First-principles data

DFT-r2SCAN predicts that the (110) surface of Ba2AgScO4 (P4/mmm, #123) has a valence band maximum below the vacuum level of 4.91 eV.
learned potential, on a structure that it relaxed and DFT didn't predicts that the (11-20) surface of TiNi4Al3 (R-3m) (slab: large) has a machine-learning force field (MLFF) adsorption energy ΔE_ads of N at a geometry relaxed only with the MLFF of -0.91 eV.
DFT-PBEsol gives the (112) surface of IrPt3Si2 (P-4m2, #115) a surface formation energy of 2.10 J m⁻².
DFT-r2SCAN gives CsLuHf2O6 (P-31m, #162) a calculated density of 6.34 g/cc, a ΔE vs. competing phases of 84 meV atom⁻¹ and a cohesion energy of 6.89 eV atom⁻¹.